Simulation summary

- FeCo₄ intermetallic (C2/m): PET-OMat-S (machine-learned potential) bulk modulus B 173 GPa
- Co5Ge2Si3 (P4/mmm): MACE-MPA-0 (machine-learned potential) bulk modulus B 194 GPa
- Ga4TeSe3 (P3m1): MACE-MPA-0+D3(BJ) (machine-learned potential) bulk modulus B 34 GPa
- Sb₂SeSI₂ (Pmc2₁): SevenNet-0+D3(BJ) (machine-learned potential) bulk modulus B 20 GPa
- Pb2SeSO6 (Pm): PBEsol bulk modulus B 55 GPa
- Mg₃SiO₅ (P4/nmm): rigid-ion Morse (force field) bulk modulus B 146 GPa
- In₆AsP₂Sb₃ (P31m): PBE bulk modulus B 44 GPa
- Hg₅STe₄ (R3m): PET-OMat-S (machine-learned potential) bulk modulus B 34 GPa